DFT results

## Ni4In2SnSb in #6
r²SCAN results
density ρ: 9.099 g/cm^3
mean nearest-neighbour distance: 2.574 angstrom
a-axis length: 5.369 angstrom
b: 3.972 angstrom
cell parameter along the c axis: 6.032 angstrom
lattice angle β of the conventional cell: 90.43 degrees